Simulation summary

1. Cs₂CaZn₂S₄ in C2/m, lattice fixed to that of Cs₂CaCd₂S₄: r2SCAN Voigt–Reuss–Hill shear modulus 12.91 GPa, Young's modulus E in the Hill approximation 31.49 GPa, ν (Hill average) 0.219, v_L (polycrystal) 3.177 km s⁻¹, transverse sound velocity v_t of the polycrystalline aggregate 1.905 km s⁻¹